Formula  Space group  System  Functional  Result  measured
Sb2AsS2  C2/m  +2.25% biaxial strain in the (001) plane  HSE06+D3  lattice constant a 11.04 Å; lattice constant b 4.021 Å; lattice constant c 12.38 Å; density 5.125 g/cm³; mean distance to the nearest neighbour 2.449 Å; shortest distance from S to its first shell of neighbours 2.423 Å  unstrained Sb2AsS2 (paakkonenite, C2/m): density 5.21 g/cm³
monoclinic Mn₃Ni₂IrSi₆  C2/m  -  PBEsol  density of states within about 0.4 eV of the Fermi level 0.478 states/eV per atom; shear modulus (Hill average) 74.09 GPa; Young's modulus (Hill average) 201.3 GPa; Poisson's ratio (Hill average) 0.358; longitudinal speed of sound in a polycrystal 6.471 km/s; transverse speed of sound in a polycrystal 3.041 km/s  -